DFT results

Compound	System	Method	Remark	Mo 3d5/2 BE (vs. E<sub>F</sub>, one-point calibration to experiment) [eV]	Mo 3d5/2 core-level shift with respect to the substrate line [eV]	Initial-state part of BE(Mo 3d5/2) − BE(substrate Mo 3d5/2) [eV]	Final-state term of ΔE<sub>B</sub>(Mo 3d5/2) relative to the substrate peak [eV]
pristine Mo(110)	surface Mo atom (bonded to 10 Mo, and to W of the adsorbate; level with the adsorbate-free surface's top heavy atom) beside the adsorbed product of the step WF5* → WF4* + F* (earlier: WF6 dissociates at its bond to F), surface coverage 0.89 nm⁻²	r2SCAN ΔSCF on r2SCAN+rVV10 geometries	its lab check passed, but had no case like this; the product may have lower forms	227.59	-0.31	-0.33	0.02